{"compound": "GaTh2", "space_group": "I4/mcm, No. 140", "system": "(110) slab", "method": "GGA-PBE", "E_surf [J/m^2]": 1.3}
{"compound": "Lu3SbS6", "space_group": "C2/c, No. 15", "method": "r2SCAN+rVV10", "net magnetic moment μ [μB per atom]": 0.0}
{"compound": "Sr3PO4N", "space_group": "Fmm2, No. 42", "method": "an estimate of Eu²⁺'s light (r2SCAN+U ΔSCF and a learned potential's force constants)", "estimated Eu²⁺ Stokes shift [eV]": 0.31, "estimated Eu(II) PL linewidth at room temperature [meV]": 229}
{"compound": "Ca2CN2Cl2", "space_group": "C2/m, No. 12", "method": "r²SCAN", "E_form [eV/atom]": -1.8}
{"compound": "AlTh2GeTe2", "space_group": "Immm", "method": "r²SCAN", "D_calc [g/cc]": 8.20, "E_hull (compound itself excluded from the hull) [meV atom⁻¹]": 69, "cohesive energy [eV/atom]": 4.98, "density of states at the Fermi level [per eV per atom]": 0.41}
{"compound": "Sr2H3I", "space_group": "P-3m1, No. 164", "system": "face: (0 0 1)", "method": "a learned potential, on slabs that it relaxed and DFT didn't", "average surface energy of the equilibrium crystal shape from slabs relaxed with a machine-learned potential rather than DFT [J/m^2]": 0.46, "surface area share of the dominant form in the equilibrium morphology (slabs relaxed by ML potential, not DFT) [%]": 69, "Wulff shape flatness (MLIP-relaxed slabs, no DFT relaxation)": 1, "elongation of the Wulff construction from slabs optimized with a machine learning interatomic potential but not with DFT": 1.07, "sphericity of the equilibrium crystal shape from slabs relaxed with a machine-learning potential rather than DFT": 0.89, "area fraction of {001} facets in the Wulff shape (MLIP-relaxed slabs, no DFT relaxation) [%]": 14}
{"compound": "Hf3N4", "space_group": "C2/m, No. 12", "method": "r²SCAN", "E_form [eV/atom]": -1.9}
{"compound": "LaI2", "space_group": "P-3m1", "method": "r2SCAN+rVV10", "D_calc [g/cc]": 5.45, "E_hull (compound itself excluded from the hull) [meV atom⁻¹]": 72, "cohesive energy [eV/atom]": 3.96, "density of states at the Fermi level [per eV per atom]": 0.71}
{"compound": "D8m V5Si3", "method": "r²SCAN", "net magnetic moment μ [μB per atom]": 0.0}
{"compound": "InPt2Pa", "space_group": "Fm-3m, No. 225", "method": "r²SCAN", "net magnetic moment μ [μB per atom]": 0.0}
{"compound": "CoMgGe", "space_group": "P4/nmm, No. 129", "method": "r²SCAN", "atomic volume [Å³/atom]": 15}
{"compound": "threefold-coordinated oxygen vacancy adjacent to Mg in HfO2 at Δμ(O) = −2 eV", "method": "VASP (HSE06 single points, Freysoldt)", "remark": "Fermi level 2 eV below the conduction edge", "ΔEf [eV]": 2.05}
{"compound": "ZnO grown in a hydrogen ambient (10^0 bar, 1100 °C, anion share 1) with Na at a doping level of 10^16.5 cm⁻³ and given a post-growth anneal at 900 °C", "method": "HSE (33% exact exchange) with charged-cell correction", "remark": "hydrogen from H2 or its compound with the anion, whichever gives it the lower chemical potential", "acceptor ionisation energy [eV]": 0.508}
{"compound": "ZnAl2O4 spinel", "space_group": "Fd-3m", "method": "r²SCAN", "E_form [eV/atom]": -2.9, "measured": "formation enthalpy = -2071.1 kJ/mol (cubic, 298 K)"}
{"compound": "ZnCuS2", "space_group": "P-4m2, No. 115", "method": "r²SCAN", "E_form [eV/atom]": -0.6}
{"compound": "GeS", "space_group": "P1, No. 1", "method": "r2SCAN+D4", "net magnetic moment μ [μB per atom]": 0.0}
{"compound": "CuGaSe2, doped with 10^20.7 cm⁻³ Zn, grown at 950 °C with anion share 0.9 and copper share 1 and 10^0 bar of hydrogen, annealed at 400 °C", "method": "VASP (PBEsol)", "acceptor ionisation energy [eV]": 0.0408, "log10 of the solubility limit in cm⁻³": 21.41, "solute supersaturation Δμ [eV]": -0.193}
{"compound": "Nb2Ta2Pb3O13", "space_group": "Cm, No. 8", "method": "r²SCAN", "net magnetic moment μ [μB per atom]": 0.0}
{"compound": "AuCaAs", "space_group": "P6_3/mmc, No. 194", "system": "(10-11) slab", "method": "GGA-PBE", "E_surf [J/m^2]": 0.6}
{"compound": "Si, doped with 10^20.4 cm⁻³ B, grown at 1000 °C", "method": "HSE (25% exact exchange in Si, 33% in Ge)", "acceptor ionisation energy [eV]": 0.0283}
{"compound": "A15 PtNb3", "space_group": "Pm-3n, No. 223", "method": "r²SCAN", "D_calc [g/cc]": 11.38, "cohesive energy [eV/atom]": 6.70, "density of states at the Fermi level [per eV per atom]": 1.36, "measured": "density = 11.5 g/cm³"}
{"compound": "Ru2NaAs2", "space_group": "I4/mmm, No. 139", "method": "r2SCAN+rVV10", "D_calc [g/cc]": 7.06, "cohesive energy [eV/atom]": 4.53, "density of states at the Fermi level [per eV per atom]": 0.471}
{"compound": "chalcopyrite AlCuTe2", "method": "r2SCAN+D4", "D_calc [g/cc]": 5.30, "E_hull (compound itself excluded from the hull) [meV atom⁻¹]": -32, "measured": "density = 5.5 g/cm³ (chalcopyrite)"}
{"compound": "AuTh3", "space_group": "P4/mmm, No. 123", "method": "r²SCAN", "net magnetic moment μ [μB per atom]": 0.0}
{"compound": "cubic double perovskite NbYBa2O6", "method": "r²SCAN", "net magnetic moment μ [μB per atom]": 0.0}
{"compound": "Sn2Ta6Cs3Sb8", "space_group": "R-3m, No. 166", "system": "(0001) slab", "method": "r2SCAN+rVV10", "workfunction [eV]": 1.4}
{"compound": "PdP3", "space_group": "Im-3, No. 204", "method": "r²SCAN", "D_calc [g/cc]": 4.84, "E_hull (compound itself excluded from the hull) [meV atom⁻¹]": 81, "cohesive energy [eV/atom]": 3.86, "density of states at the Fermi level [per eV per atom]": 0.48, "measured": "density = 5.787 g/cm³ (x-ray)"}
{"compound": "NiLi2Si3", "space_group": "P6_3/mmc, No. 194", "method": "r²SCAN", "net magnetic moment μ [μB per atom]": 0.0}
{"compound": "Ag3SBr", "space_group": "R-3c", "method": "HSE", "computed direct gap Eg^dir [eV]": 1.70}
{"compound": "crystal of silicon grown at 575 °C with gallium impurities at a density of 10^19.55 cm⁻³", "method": "Our DFT code (r2SCAN)", "remark": "in holes, at the solubility limit", "log10 doping limit (cm⁻³)": 19.31}
{"compound": "Nb2MgSr3O9", "space_group": "P-3c1, No. 165", "system": "ion: O, by: vacancy, directions: 1", "method": "a learned potential (on structures that it relaxed and DFT didn't)", "Em for O vacancy migration (ML potential) [eV]": 0.48}
{"compound": "IrCoNa2S4", "space_group": "C2/m, No. 12", "system": "(30-1) slab, spin-unpolarized", "method": "r2SCAN+rVV10", "E_surf [J/m^2]": 0.9}